DFT results

LDA gives trigonal Pb2CdI6 [P-31m, trigonal] (at 1.5 GPa) (remark: without LO-TO splitting) an ω_max(Γ) of 137 cm^-1.

r2SCAN gives LaMg2Si2 [I4/mmm] an E_f of -0.51 eV/atom.

HSEsol gives tetragonal Ti2ZnSn [P4/mmm, tetragonal] a min. optical phonon freq. at Γ (imag. as negative) of 156.2 cm^-1.

HSE06 gives NiO2F2 [P-1] (+2.4% uniaxial strain along [010], other dimensions held) a calculated band gap of 2.14 eV.

vdW-DF2 predicts that trigonal Mg3Hg2ZnTe6 [P3m1, trigonal] has an E_f of -0.57 eV/atom.

LDA predicts that Cr2MoRh6Pt3 [C2/m] has a magnetization M of 0.35 Bohr magnetons per atom.

SCAN gives hexagonal NbRuAl [P-6m2, hexagonal] an E_f of -0.37 eV/atom.

r²SCAN+D3(BJ) predicts that tetragonal Rb2HfIBr5 [I4mm, tetragonal] has a calculated band gap of 3.05 eV.

mBEEF gives Ba4SbTe2Cl [I4/mmm] an average volume per atom of 43.2 Å^3/atom.

LDA predicts that orthorhombic K3H2F [Immm, orthorhombic] has a hole effective mass (harmonic mean over directions) of 1.545 m₀.

PBEsol predicts that InGa3AlAs5 [R3m] has a bulk modulus of 66 GPa.

WC gives trigonal La2LuO3 [P-3m1, trigonal] an average volume per atom of 15.2 Å^3/atom.

r2SCAN predicts that orthorhombic Cu2ZnSnSe2Te2 [Fmm2, orthorhombic] has a mean density of states in a window of roughly ±0.2 eV centred on EF of 0.079 states/eV per atom.

r2SCAN gives Sn3Si7 [I-4m2] (-3% uniaxial strain along [110]) an average volume per atom of 23.7 Å^3/atom.

PBEsol predicts that BaZnPH [P3m1] has a static k value of 16.9.

r2SCAN gives MgZnSeTe [R3m] (+0.8% biaxial strain in the (0001) plane) an average volume per atom of 27.9 Å^3/atom.

HSE12s predicts that Sc2PtPd [P4/mmm] has a θD^el of 264.1 K.

HSE06 gives K2TlVSe4 [I-42m] (+1% uniaxial strain along [001]) an average volume per atom of 31.5 Å^3/atom.

SOGGA gives BaVO2H [P4/mmm] (remark: without LO-TO splitting) an ω_max(Γ) of 967 cm^-1.

HSE06 gives spinel CdGa2O4 [Fd-3m] an average volume per atom of 11.4 Å^3/atom.

PBEsol predicts that tetragonal K2TeO4 [I4/mmm, tetragonal] has an effective mass of electrons of 0.64 m₀.

PBEsol gives cubic PtIrSi [F-43m, cubic] a calculated band gap of 0.00 eV.

SevenNet-l3i5 (machine-learned potential) predicts that tetragonal LaNiBi2 [P4/nmm, tetragonal] (on the lattice of LaPdBi2) (remark: without LO-TO splitting) has an ω_max(Γ) of 115 cm^-1.

r2SCAN gives rhombohedral BaSb2B2O7 [R32, rhombohedral] an effective mass of electrons of 0.66 m₀.